DFT results

protonolysis reaction HfF4(g) + HCOOH(g) → Hf(HCOO)F3(g) + HF(g) by CCSD(T)//ωB97X-D3(BJ) (remark: the same calculation in ωB97M-V missed its lab check on transition metals' reaction enthalpies) → ΔH of reaction at 298 K 0.8 kJ/mol
Co(0001) (clean surface), reaction Hf(NMe2)4 → C8H23HfN4* + H* (by C-H scission; Hf(NMe2)4 = tetrakis(dimethylamido)hafnium) at a full inhibitor layer of ethanol (bound by EtOH → C2H5O* + ½ H2; 5.4 per nm²), less one molecule per cell,, surface cell area 1.47 nm², p = 10 Pa by transition-state theory on r²SCAN+rVV10 (remark: not checked against measurements; the reference layer relaxed to a lower form; with estimated vibrations) → Arrhenius Ea of the reaction from the adsorbed state at 250 °C 1.26 eV, log10 of the prefactor of the reaction from the adsorbed state in s⁻¹ at 250 °C 9.9, common logarithm of the forward reaction rate coefficient (per second, from the adsorbed state) at 250 °C -2.2, log10 of the reverse rate constant in s⁻¹ at 250 °C 5.2, log10 of the reactive uptake coefficient at 250 °C -16.0
BN (F-43m), vacancy on N's site, charge +3, no free-carrier scattering by r²SCAN + T-matrix and Boltzmann transport (remark: this method missed its lab check on dopants that give free carriers; the defect's scattering is probably a little low; a lower structure may have been missed; this charge state may not be the stable one) → threshold defect concentration (10% decrease in lattice thermal conductivity κ_lat, 300 K) 4.6e+18 cm^-3, threshold defect concentration (50% decrease in lattice thermal conductivity κ_lat, 300 K) 6e+19 cm^-3
gaseous ZnMe, name: methylzinc by ωB97M-V//ωB97X-D3(BJ) → Zn(4s) character of the hole left by vertical ionisation 53 %, C(2p) character of the hole left by vertical ionisation 28 %, C(2s) character of the hole left by vertical ionisation 5 %, share of the vertical-ionization hole orbital not accounted for by the isolated atoms' occupied shells 13 %, RMS radius of the vertically ionized orbital 1.9 Å
the reaction Ru(acac)* + O* → Ru* + CH3C(O)2CHC(CH3)O* on Ru(10-15), acac: acetylacetonate by rev-vdW-DF2 (remark: this method missed its lab check; a much lower path may exist) → activation energy relative to the separately adsorbed reactants 2.48 eV
H:Ge(001)-2×1, band of the antisymmetric Ge-H stretch of GeH2 bonded to two Ge (2 modes per cell) at the reacting site before the step H* + H* → H2(g) (with both atoms from the first of two neighbouring top atoms that aren't dimerised (GeH-H and GeH-H); each site atom also has an outer H), lateral cell size 2.6 nm² by rev-vdW-DF2 → intensity-weighted centroid of the harmonic frequencies 2012 cm-1
sapphire (alumina), Si–vacancy complex (SiAl–VAl), charge +1, spin 3/2, about C3 symmetry, nucleus: Al with 6 O at 1.84 to 1.99 Å, 1.87 Å from the atom with the most spin, mean of 3 alike by DD-PBE0 on HSE06 geometries (remark: the ground state is unsure) → ²⁷Al quadrupolar coupling constant -2.00 MHz, N↑ − N↓ in the atom's Voronoi cell -0.005 electrons
tantalum (Ta) (Im-3m, cubic), substitutional B impurity (BTa) by PBEsol + defect scattering theory → dilute-limit defect resistivity per at.% 5.64 μΩ cm per at.%
amorphous In-Ga-Zn oxide (In:Ga:Zn = 1:1:4), Zn atom (neighbours O at 1.94, 1.96 and 1.98 Å; H at 1.79 Å; nearest metal Zn at 2.81 Å; 1.79 Å from the defect) at interstitial H (charge 0; as H on metal; nearest metals Zn at 1.8 Å, Zn at 1.8 Å, Ga at 3.1 Å, In at 3.1 Å and Zn at 3.2 Å) by r²SCAN (remark: a learned potential made the glass; the structure isn't a minimum in HSE06; this form is never the stable one in HSE06) → atomic s spin population ρs in the PAW sphere -0.007 electrons, spin-up minus spin-down p occupancy of the atom's PAW sphere 0.008 electrons, d contribution to the atomic spin moment inside the PAW sphere 0.041 electrons
hydroxylated (-111) surface of monoclinic HfO2 with terminal and bridging OH coverages of 2.3 and 2.3 nm⁻², respectively, reaction O-H* + MoO2Cl2 → O-MoO2Cl* + HCl, lateral cell area: 1.31 nm² by optB88-vdW//r²SCAN+rVV10 (remark: r2SCAN+rVV10 missed its lab check on barriers; a lower path may exist) → Ea from the adsorbed state 0.38 eV, ΔETS (vs. separated reactants) -1.68 eV
vacant Si site near the interface between a pseudomorphic Si0.5Ge0.5 layer and its Si(001) substrate, 2.0 Å into the Si from interface 1, Si coordination 4 by r²SCAN (remark: one site in one model; one charge is only metastable; a nearby site is lower; a lower state of another sort isn't counted; the same calculation in HSE06 missed its lab check) → energy of the +2/+1 transition level relative to the valence-band edge of Si0.5Ge0.5 -0.46 eV, energy of the +1/0 transition level relative to the valence-band edge of Si0.5Ge0.5 -0.34 eV
quartz (silica) (P3221, trigonal), Ga replacing Si (GaSi), charge 0, spin 1/2, about C1 symmetry, nucleus: Ga with 4 O at 1.76 to 2.00 Å, part of the defect, 2.0 Å from the atom with the most spin by r²SCAN on HSE06 geometries (remark: HSE06, which gave the structure, may spread the hole too far) → CQ(⁶⁹Ga) 59.5 MHz, N↑ − N↓ in the atom's Voronoi cell -0.010 electrons